Simulation summary

At the rev-vdW-DF2//r²SCAN+rVV10 level, the reaction RuCp2 → C10H9Ru* + H* (by C-H scission; RuCp2 = bis(cyclopentadienyl)ruthenium) at a full inhibitor layer of acetic acid (bound by AcOH → C2H3O2* + ½ H2; 7.6 per nm²) on clean Ru(0001) (supercell area of 1.57 nm²) (remark: not checked against measurements; from a constrained structure, not a true saddle; the inhibitors move aside, over an unknown barrier) shows an E$_{TS}$ relative to the separated reactants of 6.24 eV, a ΔE‡ (from the adsorbed state) of 6.56 eV and a shift of the transition-state energy by the inhibitor, inhibited less uninhibited surface, each at its best site of 7.96 eV. At the scalar-relativistic LDA level, a pair of neutral Rh and Pb atoms in vacuum (head-on impact, CM-frame energies, lowest electronic state obtained) (remark: not checked against measurements; lacks spin-orbit coupling, which matters here) shows a distance of closest approach at 1 eV of 1.879 Å, a distance of closest approach at 3 eV of 1.823 Å, a distance of closest approach at 10 eV of 1.693 Å, a distance of closest approach at 30 eV of 1.508 Å, a distance of closest approach at 100 eV of 1.253 Å and a distance of closest approach at 300 eV of 1.002 Å. At the r²SCAN + T-matrix and Boltzmann transport level, interstitial P in zinc-blende GeSi [F-43m] (ordered model, charge +1, no free-carrier scattering, 1e20 defects/cm³) (remark: this method missed its lab check on dopants that give free carriers; the real, disordered material conducts heat much less well; rough, as an atom is too loosely held to be harmonic) shows a κ$_{ph}$ at 300 K for a 20 nm phonon-boundary scattering length of 7.41 W/(m K), a κ$_{ph}$ at 300 K for a 100 nm phonon-boundary scattering length of 14.8 W/(m K) and a κ$_{ph}$ at 300 K for a 1000 nm phonon-boundary scattering length of 27.5 W/(m K). According to r²SCAN-D4//ωB97X-D3(BJ), the gas-phase dissociative electron attachment e⁻ + IrCp(CO)(NCMe) → Ir(CO)(NCMe) + Cp⁻ (NCMe: acetonitrile) (remark: not checked against measurements) has a thermodynamic threshold energy at 0 K of 1.36 eV. According to rev-vdW-DF2, CO$_{2}$ on the Al/Co-terminated (110) surface of CoAl has a nearest surface Al distance from adsorbate O of 1.91 Å, a nearest surface Co distance from adsorbate O of 2.22 Å, a nearest surface Co distance from adsorbate C of 1.88 Å, a nearest surface Al distance from adsorbate C of 2.28 Å and a length of the longest O-C bond within the adsorbed species of 1.34 Å. At the RPBE on rescaled r²SCAN geometries level, S trapped at a vacancy of Ti in TiN [Fm-3m] (S next to 2 N) (remark: not checked against measurements; the small cell strains the interstitial, raising its energy) shows an interstitial S–vacancy binding energy without zero-point correction (positive = attractive) of 1.92 eV and a S–vacancy binding energy (relative to interstitial S, positive for attraction, with r2SCAN ZPE correction) of 1.93 eV. According to ωB97M-V//ωB97X-D3(BJ), the gas-phase ion-pair formation e⁻ + GaMe(NH3) → Ga(NH3)⁺ + CH3⁻ + e⁻ (remark: not checked against measurements) has a thermodynamic threshold energy at 0 K of 7.52 eV. According to PBEsol on r²SCAN+rVV10 geometries, a free-standing (101) slab of tetragonal (P42/nmc) ZrO$_{2}$ with 6 cation layers (indexed on a 3.6 × 3.6 × 5.2 Å cell, bare, doped with 1 Ge for Zr per 45 Å² cell, dopants in the outermost cation layer) (remark: not checked against measurements) has a solution energy E$_{sol}$ of Ge from rutile-type GeO$_{2}$, with release of monoclinic ZrO$_{2}$ of 0.180 eV per Ge and a vacuum-level offset of the doped film minus that of the undoped film (dopant-side face relative to the opposite face) of 0.00 eV. According to HSE06 on r²SCAN geometries, an O atom (bonded to 1 In and 3 Zn; 3.67 Å from the defect) at interstitial H (charge -1; as a hydroxyl; nearest metals In at 2.5 Å, Ga at 2.5 Å, Ga at 2.6 Å, Zn at 2.6 Å and In at 3.1 Å) in a-InGaZnO$_{4}$ (low density, 5.53 g/cc) (remark: such values missed their lab check; a learned potential made the glass; metals trap two of the electrons, and in HSE06 such forms are almost never as stable as charge +1; includes a lasting rearrangement of the glass) has a NQCC C_Q for ¹⁷O of 2.87 MHz. According to r2SCAN, (010) face of MnP-type PtSi with an isolated N adatom in each surface cell (cell cross-section parallel to the surface: 134 Å²) (remark: not checked against measurements) has a k∥-conserving fraction of electron reflection of 0.53 and an electron interband reflection coefficient of 0.41. At the RPBE level, Mo ad-cluster of 4 atoms on Ti(0001) (most stable structure located, not reacted with the substrate) (remark: the same calculation in r2SCAN+rVV10 missed its lab check; rests on an intact structure that is metastable against reacting with the surface; the slab's magnetism may be an artefact) shows a binding energy per atom relative to isolated adatoms (positive = bound) of 0.63 eV, an adatom detachment energy (one atom, final state an isolated adatom) of 0.99 eV, an excess energy per atom relative to the bulk metal of 0.83 eV, an E$_{b}$ = (E$_{slab}$ + n E$_{atom}$ − E$_{cluster}$/slab)/n of 4.82 eV and an energy required to break up into separate 2- and 2-atom clusters on the surface of 0.98 eV. At the r2SCAN level, the perfect dislocation of 60° character in germanium [#227] (Burgers vector 1/2⟨110⟩, line along ⟨110⟩, glide plane (111), core structure: glide set, with a 5/7 ring and a single period, dipole array with cores 20 Å apart) (remark: this method missed its lab check; the cell has little or no gap, so it may not be converged; depends a little on where the elastic correction puts the line; the structures' cores lie at unlike spacings) shows a ΔE$_{core}$ per unit dislocation length, referenced to the core configuration most stable in r2SCAN of 0.085 eV/Å.